Q: What does LDA give for SiGe in Cmc21 (remark: doubtful: it includes the strain energy of another functional's geometry)?
A: The energy of mixing from Si and Ge in the P63/mmc structure is 20.18 meV/atom.

Task: estimate the Tersoff (force field) result for Si3Ge in P3m1.
Answer: energy of mixing from Si and Ge in the P63/mmc structure 6.658 meV/atom